{"compound": "Zn4TeSe3", "space_group": "P-43m", "method": "HSE06 hybrid DFT", "remark": "doubtful: it includes the strain energy of another functional's geometry", "ΔH_mix relative to ZnTe (F-43m) and ZnSe (F-43m) [meV atom⁻¹]": 18.73}